PBE0-D3(BJ) on r2SCAN+rVV10 geometries gives one Ar atom in amorphous GeS2 (remark: not checked against measurements; a learned potential made the glass) a solution energy at the lowest site (from the free gas, negative if bound, median over 5 cells) of -0.18 eV.
r2SCAN+rVV10 predicts that one HCl molecule in amorphous SiOCN with 11 at.% H (Si40O40N18C10H14 model) (remark: not checked against measurements; the glass is a bond-switching model; for the intact gas, which may also react with the glass) has a solution energy at the lowest site (from the free gas, negative if bound, median over 5 cells) of -0.56 eV and a solution energy at the lowest site with zero-point energy (from the free gas, negative if bound, median over 5 cells) of -0.51 eV.
r2SCAN+rVV10 gives one NH3 molecule in low-k organosilicate glass (SiCOH) with a 1:3 CH3:Si ratio (Si30C10O55H30 supercell) (remark: not checked against measurements; the glass is a bond-switching model) a solution energy at the lowest site (from the free gas, negative if bound, median over 5 cells) of -0.45 eV and a solution energy at the lowest site with zero-point energy (from the free gas, negative if bound, median over 5 cells) of -0.39 eV.
rev-vdW-DF2 on r2SCAN+rVV10 geometries predicts that one Ne atom in hydrogenated amorphous silicon carbide (SiC:H) with 42% H (modelled as Si40C44H60) (remark: not checked against measurements; the glass is a bond-switching model) has a solution energy at the lowest site (from the free gas, negative if bound, median over 5 cells) of -0.04 eV.
r2SCAN+rVV10 predicts that one Xe atom in SiO2 in the amorphous state (remark: not checked against measurements; a learned potential made the glass) has a solution energy at the lowest site (from the free gas, negative if bound, median over 5 cells) of -0.31 eV and a solution energy at the lowest site with zero-point energy (from the free gas, negative if bound, median over 5 cells) of -0.30 eV.
r2SCAN+rVV10 predicts that one NH3 molecule in fluorinated silicate glass (SiOF) containing 7 at.% F (Si36F8O68 cell) (remark: not checked against measurements; the glass is a bond-switching model) has a solution energy at the lowest site (from the free gas, negative if bound, median over 5 cells) of -0.61 eV and a solution energy at the lowest site with zero-point energy (from the free gas, negative if bound, median over 5 cells) of -0.44 eV.
r2SCAN+rVV10 predicts that one Cl2 molecule in Si4O5N2 in the amorphous state (remark: not checked against measurements; a learned potential made the glass; for the intact gas, which may also react with the glass) has a solution energy at the lowest site (from the free gas, negative if bound, median over 5 cells) of -0.17 eV and a solution energy at the lowest site with zero-point energy (from the free gas, negative if bound, median over 5 cells) of -0.13 eV.
rev-vdW-DF2 on r2SCAN+rVV10 geometries predicts that one Ar atom in amorphous SiBCN with 8% H (modelled as Si28B24N54C8H10) (remark: not checked against measurements; the glass is a bond-switching model; in some cells counted from a lower form of the glass) has a solution energy at the lowest site (from the free gas, negative if bound, median over 5 cells) of -0.27 eV.